When SnGeC2Si8 in Cm is calculated with r2SCAN (remark: doubtful: the cell and its end members may not have kept one structure), the energy of mixing from SnGe3Si8 and SnC3Si8 in the P1 structure is 169.6 meV/atom.
When SnGe$_{2}$CSi$_{8}$ in Cm is calculated with PBEsol (remark: doubtful: it includes the strain energy of another functional's geometry), the energy of mixing from SnGe3Si8 and SnC3Si8 in the P1 structure is 96.43 meV/atom.